DFT results

With BLYP, we obtain for HfZr2Pt3Zn3 (Amm2) (remark: doubtful: it includes the strain energy of another functional's geometry) an E_mix (ref. ZrPtZn and HfPtZn, both P-62m) of -0.392 meV per atom.